DFT results

formula & symmetry & method & remark & shear modulus (Hill average) [GPa] & Young's modulus (Hill average) [GPa] & elastic constant C11 [GPa] & elastic constant C12 [GPa] & elastic constant C13 [GPa] & elastic constant C33 [GPa] \\
\hline
PbReO$_{3}$ & P6$_{3}$mc, hexagonal & MACE-MPA-0 (machine-learned potential) & doubtful: it relaxed to a cell whose proportions differ from the given one's by over 8% & 16.68 & 45.21 & 53.51 & 30.12 & 42.34 & 222.0 \\